* ZnIn (space group P6₃/mmc, hexagonal): r2SCAN quadrupole coupling size (In) 88.1 MHz, highest NQR line (In) 14.7 MHz
* MnAl₂Te₄ (space group Fd3̄m, cubic): r2SCAN+rVV10 shifted to the HSE06 gap direct absorption at 589 nm 4.1 per μm, efficiency of an ideal solar cell 0.5 μm thick by direct absorption 12.0 %
* Fe₂Rh₃Pd (space group P4/mmm, tetragonal): r2SCAN volume 13.9 Å³ per atom
* Tl₂Mn₃Te₆ (space group C2/m, monoclinic): HSE06 calculated band gap 0.00 eV
* MgMnRhCu (space group I4̄m2, tetragonal): r2SCAN quadrupole coupling size (Mn) 10.7 MHz, highest NQR line (Mn) 3.22 MHz, field gradient Vzz (Rh) 2.89 ×10²¹ V/m², field gradient's asymmetry (Rh) 0.00, field gradient Vzz (Cu) 2.55 ×10²¹ V/m², field gradient's asymmetry (Cu) 0.00
* SrCa4Sn15 (space group P4/mmm): r2SCAN electrons per atom (filled shells, Sn 5s) 1.7, band centre from the Fermi level (filled shells, Sn 5s) -6.88 eV, electrons per atom (filled shells, Sn 5p) 2.7, band centre from the Fermi level (filled shells, Sn 5p) -2.80 eV
* NbPdP₂ (space group Pnma, orthorhombic): r2SCAN reflectance (450 nm) 47 %, reflectance (550 nm) 48 %, reflectance (633 nm) 51 %, reflectance (650 nm) 52 %
* K₂B₄O₇ (space group P1̄, triclinic): HSE06 calculated least direct gap 6.70 eV, calculated band gap with spin-orbit coupling 6.64 eV